| compound | symmetry | system | method | result |
|---|---|---|---|---|
| NaN₃ (sodium nitride) | #166 | biaxially strained by -0.8% in the (0001) plane | PBEsol | strain energy 0.387 meV per atom; average in-plane stress (tensile positive) -0.312 GPa |
| In₂GaN₃ (indium gallium nitride) | #164 | +3% biaxial strain in (0001), no Poisson relaxation | MACE-MPA-0 (machine-learned potential) | strain energy 26.49 meV per atom; average in-plane stress (tensile positive) 10.99 GPa |
| Ba₂CuO₂Cl | #166 | ε_[0001] = +1%, uniaxial | PBEsol | strain energy 0.283 meV per atom; σ_uniaxial (tensile > 0) 0.471 GPa |
| rocksalt CaTe | - | biaxially strained by -1% in the (111) plane | PBE+rVV10L | strain energy 1.380 meV per atom; average in-plane stress (tensile positive) -0.698 GPa |
| GaAlP₂ (gallium aluminum phosphide) | #156 | +2% biaxial strain in (0001), no Poisson relaxation | r2SCAN | strain energy 11.04 meV per atom; average in-plane stress (tensile positive) 4.150 GPa |
| PtCu3 | Pm-3m | +1.2% uniaxial strain along [001] | PET-OMat-S (machine-learned potential) | strain energy 0.615 meV per atom; σ_uniaxial (tensile > 0) 1.273 GPa |
| CuAu-ordered GaAlAs₂ | - | ε_[001] = -2.4%, uniaxial | PBE+D3(BJ) | strain energy 3.017 meV per atom; σ_uniaxial (tensile > 0) -1.701 GPa |
| rocksalt NaBr | - | biaxially strained by +1% in the (111) plane | PBEsol | strain energy 0.281 meV per atom; average in-plane stress (tensile positive) 0.343 GPa |
| zincblende ZnSe | #216 | biaxially strained by -1% in the (001) plane | AM05 | strain energy 0.968 meV per atom; average in-plane stress (tensile positive) -0.700 GPa |
| cubic BAs | #216 | ε_[111] = +3%, uniaxial | MACE-MPA-0 (machine-learned potential) | strain energy 9.983 meV per atom; σ_uniaxial (tensile > 0) 7.835 GPa |
| 2H-SiC | P63mc | -1% biaxial strain in the (10-10) plane | PET-OMat-S+D3(BJ) (machine-learned potential) | strain energy 3.580 meV per atom; average in-plane stress (tensile positive) -5.688 GPa |
| ScInN2 | P4/mmm | +5.4% shear strain between [001] and [110] | MS2 | strain energy 14.65 meV per atom; shear stress 7.354 GPa |
| BaMg₂Sb₂ (barium magnesium antimonide) | #164 | biaxially strained by -0.8% in the (0001) plane | PBEsol | strain energy 1.094 meV per atom; average in-plane stress (tensile positive) -0.684 GPa |
| B3 AlAs | - | biaxially strained by +0.75% in the (110) plane | GFN1-xTB (tight binding) | strain energy 0.890 meV per atom; average in-plane stress (tensile positive) 0.888 GPa |
| Al₂PAs | #115 | +2% biaxial strain in (001), no Poisson relaxation | GFN1-xTB (tight binding) | strain energy 7.781 meV per atom; average in-plane stress (tensile positive) 2.758 GPa |
| ceria (CeO₂) | #225 | +2% biaxial strain in (001), no Poisson relaxation | r2SCAN | strain energy 13.58 meV per atom; average in-plane stress (tensile positive) 8.595 GPa |